Calculated properties

Crystal & Symmetry & System & Method & Result \\
\hline
VO2F & Pmm2 & - & r2SCAN+U & high-frequency dielectric constant 3.97; wavenumber of the softest optical phonon 86 cm^-1; highest optical phonon frequency for q → 0 including the nonanalytic term 1119 cm^-1; largest principal refractive index 2.48; largest principal component of the Born dynamical charge on vanadium 9.17 e \\
potassium thallium rhenium oxide KTlRe2O8 & P-1 & (101) surface plane & r2SCAN & surface energy σ 0.2 J m-2 \\
barium zirconium oxide Ba4ZrO6 & R-3c & - & r2SCAN with independent particles and HSE06's gap, at long wavelengths & long-wavelength birefringence in the independent-particle approximation 0.033; n(0) (IPA) 1.97 \\
scandium hafnium oxide Sc2HfO5 & Cmcm & - & r2SCAN & E_form -3.8 eV atom⁻¹ \\
lutetium indium nitride LuInN2 & R-3m & - & HSE06 & computed Eg 2.6 eV \\
PbNaAt3 & Imm2 & - & HSE06 with spin-orbit coupling & Eg (HSE06+SOC) 1.41 eV; HSE06 spin splitting at the valence band maximum 91 meV; HSE06 spin-splitting energy ΔE at the CBM 8 meV; HSE06 linear spin-splitting constant α_CBM 0.70 eV Å; Rashba contribution to the spin texture at the conduction band edge (HSE06) 52 %; HSE06 single-axis weight of the spin polarisation at the bottom of the conduction band 98 % \\
Zn2O4Te & P213 & - & HSE06 & computed Eg 4.3 eV \\
half-Heusler GaPtTa & - & - & r2SCAN & density ρ 13.58 g/cm^3; energy above the lowest-energy combination of other phases -90 meV/atom; cohesive energy per atom 6.18 eV atom⁻¹ \\
strontium tantalum vanadium oxide Sr4Ta3VO12 & P4/mnc & wavelength: 555, thickness: 200 & r2SCAN, from the optical spectrum & ħω_p (Drude) 2.16 eV \\
Co3Se4 & C2/m & - & r2SCAN+rVV10 & charge-current spin polarization Pj (majority spin positive) 0.00 %; square root of the Fermi-surface average of v_F² 2.09 10⁵ m/s; ħω_p (minimum over directions) 0.70 eV; resistivity–mean free path product 165.0 10⁻¹⁶ Ω m²; ρλ figure of merit along the optimum axis 133.5 10⁻¹⁶ Ω m²; resistivity scaling figure of merit ρ0 × λ (worst axis) 217.0 10⁻¹⁶ Ω m² \\
Be2PN3 & Imm2 & temperature: 300, mass of: P, mass: 75.0 & Boltzmann equation in r2SCAN, with P's mass set to 75 & r2SCAN Boltzmann-transport lattice thermal conductivity κ_lat at 300 K, averaged over x, y and z, with the mass of one element artificially changed 152.91 W m⁻¹ K⁻¹; lattice thermal conductivity along the most conductive direction at 300 K (BTE, r2SCAN, atomic mass of one element changed) 241.71 W m⁻¹ K⁻¹; lattice thermal conductivity along the least conductive direction at 300 K (BTE, r2SCAN, one element's atomic mass modified) 100.60 W m⁻¹ K⁻¹; κ_lat anisotropy ratio (max/min) at 300 K from the r2SCAN phonon BTE with mass substitution on a single element 2.40; κ_lat (avg., isotopically pure, 300 K, r2SCAN-BTE, mass of one element modified) 153.11 W m⁻¹ K⁻¹; average frequency-normalised phonon broadening at 300 K from Boltzmann transport in r2SCAN with a modified mass for one element 0.21 % \\
titanium selenide TiSe5 & P21/m & (20-1) surface plane & r2SCAN+D4 & surface energy σ 0.1 J m-2 \\